First-principles data

PBE0-D3(BJ)/SMD//B3LYP-D4 with no outer waters gives the aqueous conversion of [Bi(C2H6O7P2)(H2O)6]⁺ (dodecahedral, singlet, ligand bound by 2 phosphoryl O, protonated at alcohol O and phosphoryl O ×2) to [Bi(C2H6O7P2)(H2O)5]⁺ (pentagonal bipyramidal, singlet, ligand bound by 2 phosphoryl O, protonated at alcohol O and phosphoryl O ×2) (balanced by liquid water; ligand, in any protonation state: 1-hydroxyethane-1,1-diphosphonate) (remark: not checked against measurements) a change in standard Gibbs free energy at 25 °C of -11.7 kJ mol⁻¹.

r2SCAN+rVV10 predicts that substitutional defect C_S in an unsupported 1T-SnS2 sheet one monolayer thick (remark: a further charge may be stable) has a most stable charge state for EF at midgap of 1 e.

rev-vdW-DF2 on r2SCAN+rVV10 geometries gives one Cl2 molecule in organosilicate glass (SiCOH) in porous form (methyl:Si = 2:3, cell formula Si27C18O45H54) (closest guest–host pair Cl···H at 2.78 Å, in one cell's bottleneck centred 2.71 Å from the nearest atom of the glass without the guest) (remark: not checked against measurements; the glass is a bond-switching model; for the intact gas, which may also react with the glass; what the saddle joins is unconfirmed; the barrier is only a lower bound for its path) a gas permeation barrier, taken as the maximum insertion energy along the easiest path through the glass with respect to the free gas of -0.29 eV and a migration barrier from the lowest-energy site to the highest saddle point on the most favorable path through the glass of 0.18 eV.

PBE0-D3(BJ)//ωB97X-D3(BJ) predicts that the Ru(CO)4 + F⁺ + 2e⁻ channel in the electron ionization of gas-phase RuF(CO)4 (remark: not checked against measurements) has an Eth (thermochemical, 0 K) of 20.82 eV.

r2SCAN + Boltzmann transport gives fcc Al(100) after random deposition of 7.8 O atoms per nm² and a subsequent anneal (2 structures sampled and averaged, surface repeat unit of 128 Å²) (remark: this method missed its lab check) a surface diffuseness 1 − p (0 = fully specular) of 0.731 and a (ρ − ρ_bulk)·d per surface of a thick film of 8.26 μΩ cm nm.

B2GP-PLYP-D3(BJ)//ωB97X-D3(BJ) predicts that the gas-phase dissociative electron attachment e⁻ + SnCl2Br2 → SnCl2Br + Br⁻ (remark: not checked against measurements) has an Eth (thermochemical, 0 K) of -0.26 eV.

r2SCAN-D4/SMD//B3LYP-D4 predicts that Si-Cl bond scission (SiO2 with Cl residue, cluster model: Si(OSiH3)2(OH)-Cl, etchant: HF2⁻, solvent: water) (3 extra explicit H2O, [etchant] = 1 M, associative alternative to the lowest pathway found) (remark: this method missed its lab check) has a Gibbs energy of activation at 25 °C taken as the largest increase from the reactants or any preceding minimum of 29.9 kJ mol⁻¹.

PBEsol on r2SCAN geometries gives interstitial Cu at the extrinsic stacking fault on (111) in SiC [F-43m] (charge +1) (remark: not checked against measurements) a ΔE_seg (most stable site in or adjacent to the polar fault vs. the side where the guest is lower in energy, < 0 if bound) of 0.149 eV.